Computed values

Task: estimate the r2SCAN+rVV10 result for Pt(MeCp)Me3 adsorbed on Si(110), with one H on each top Si atom (0.80 intact molecules per nm²) (remark: not checked against measurements).
Answer: adsorption energy (negative if bound) -0.48 eV

Task: estimate the ωB97M-V//r2SCAN+rVV10 result for CoCp(CO)2 adsorbed on bare bixbyite Y2O3(111) (0.52 intact molecules per nm²) (remark: not checked against measurements).
Answer: adsorption energy (negative if bound) -1.98 eV

Task: estimate the RPBE//rev-vdW-DF2 result for adsorbed AlF3 on Ru(0001) (remark: the same calculation in rev-vdW-DF2 missed its lab check).
Answer: adsorption energy (negative if bound) -0.83 eV and formation energy (against Al(s), HF(g) and H2(g)) -4.34 eV

Q: What does rev-vdW-DF2//r2SCAN+rVV10 give for pyridine adsorbed on bare GaN(10-10) (coverage 1.01 per nm², intact) (remark: not checked against measurements)?
A: The adsorption energy (negative if bound) is -1.53 eV.